An In atom (bonded to 4 O and 1 H; to 5 O without the defect; 1.82 Å from the defect) at an O vacancy holding two H (charge +2; as one H on metal and a hydroxyl; the missing O was bonded to 3 In and 1 Zn; nearest metals In at 1.8 Å, Zn at 2.0 Å, In at 2.4 Å, In at 2.6 Å and Ga at 3.5 Å) in amorphous InGaZnO₄ (a-InGaZnO₄) was studied in r2SCAN meta-GGA (remark: not checked against measurements; a learned potential made the glass; includes a lasting rearrangement of the glass; without the cell's charged background, about 0.2 eV higher per unit of positive charge; with the core hole its sign may differ), where its In 1s binding energy shift in the initial-state approximation, relative to the In mean in the pristine film equals 0.58 eV and its defect-induced initial-state shift in the In 1s binding energy of the same atom equals 0.45 eV.